First-principles data

According to DFT-r2SCAN, rhombohedral NSiTiZr (R3m) has a volume of 14.1 Å³/atom.

At the DFT-PBE level, tetragonal BST50 (P4/mmm) ((110) in-plane biaxial strain of -1%) shows a hole mass (harmonic mean over directions) of 1.151 m_e, an energy relative to the unstrained cell of 3.067 meV/atom and a mean in-plane stress, positive in tension of -3.663 GPa.

At the PBE+U level, Cs2Li3CoO4 (Ibam) shows a formation energy of -1.78 eV/atom.

At the PET-OMat-S (machine-learned potential) level, CuAu-ordered GaInSb₂ shows a bulk modulus of 39 GPa.

At the MACE-MPA-0 (machine-learned potential) level, monoclinic Co-Pt-Fe compound CoPtFe₂ (P2/m) shows a bulk modulus of 190 GPa.

At the EAM (force field) level, cubic Co-Fe-Mg compound Co₂FeMg (Fm3̄m) shows a lowest optical phonon at the zone centre (negative if imaginary) of 167.9 cm⁻¹.

Measurements on WC (P-6m2) find a density of 15.77 g/cm³ (X-ray). According to DFT (LDA), WC (F-43m) has a density of 12.96 g/cm³, a mean distance to the nearest neighbour of 2.012 Å, a lattice constant a of 4.647 Å and a mean distance from the W site to its 4 nearest neighbours of 2.012 Å.

According to PBE+D3(BJ), orthorhombic Br₂I₂MgZn (Pmm2) has a formation energy of -1.19 eV/atom.

According to DFT-PBEsol, trigonal Cd₄S₃Se (P3m1) has a volume of 25.6 Å³/atom.

At the DFT-r2SCAN level, hexagonal beryllium (P6₃/mmc) (remark: without LO-TO splitting) shows a highest zone-center phonon frequency of 722 cm-1.

According to DFT-PBE, monoclinic Ge₃N₈Si₃ (Pm) has a hole mass (harmonic mean over directions) of 1.337 m_e.

At the DFT-PBE level, Sc5C3N (P63mc) (at 3 GPa) shows a theoretical band gap of 0.00 eV.